Computed values

With PBE0-D3(BJ)/SMD//B3LYP-D4, we obtain for NH<sub>3</sub>-mediated Si–N bond cleavage in the Si(NH<sub>2</sub>)<sub>3</sub>-NHSiH<sub>3</sub> cluster model of SiN_x in water (plus 3 explicit H2O, etchant conc. 1 M, proceeding associatively) (remark: this method missed its lab check; in ωB97M-V/SMD it lies below a neighboring minimum, so is no barrier from that side) a Gibbs free energy of the second transition state (H transfer) relative to the separated reactants at 25 °C of 83.9 kJ mol⁻¹. With DFT (r2SCAN), we obtain for an O atom (bonded to 2 In, 1 Ga and 1 Zn; 3.03 Å from the defect) at an O vacancy (charge 0; the missing O was bonded to 2 Ga and 1 Zn; nearest metals Ga at 2.1 Å, Ga at 2.4 Å, Zn at 2.6 Å, In at 3.6 Å and In at 3.6 Å) in a-InGaZnO<sub>4</sub> at a low density of 4.75 g/cm³ (remark: such values missed their lab check; a learned potential made the glass) a C_Q (e²qQ/h) of ¹⁷O of 3.29 MHz and an EFG asymmetry parameter η of 0.20.